Simulation summary

Stillinger-Weber (force field) gives ZnCd4SeS4 (Cm) a mean atomic volume of 24 Å3/atom.